Computed values

Q: What does r²SCAN+U give for monoclinic rubidium iron chromium fluoride (RbFeCrF6) (No. 5)?
A: The field gradient Vzz (Rb) is -5.09 ×10²¹ V/m², the field gradient's asymmetry (Rb) is 0.10, the quadrupole coupling size (Rb) is 16.4 MHz, the highest NQR line (Rb) is 8.23 MHz, the field gradient Vzz (Fe) is 18.8 ×10²¹ V/m² and the field gradient's asymmetry (Fe) is 0.43.

Q: What does r²SCAN+U+rVV10 give for triclinic FeCl3F4 (No. 2)?
A: The field gradient Vzz (Fe) is 2.07 ×10²¹ V/m² and the field gradient's asymmetry (Fe) is 0.71.